ωB97M-V/SMD//B3LYP-D4 gives INT2 for Ge–O cleavage by HCl in the GeO2 cluster model GeF3-OGe(OH)3 in aqueous solution (3 further explicit waters, etchant at 1 mol/L, its parts already together, associative path; at this point: adduct) a Ge-O Wiberg bond order (bond to the leaving group) of 0.53, an IAO net charge q(Ge) of the central atom of 1.68 e, a leaving O atom charge (IAO) of -0.89 e and a bond order (Wiberg) of the new Ge–Cl linkage of 0.72.